Calculated properties

* WOCl4 adsorbed on bare NiAl(110), coverage 1.08 per nm², intact: vdW-DF2 (remark: partly dissociated, with a bond stretched by over 18%) shortest bond from adsorbate W to surface Ni 2.65 Å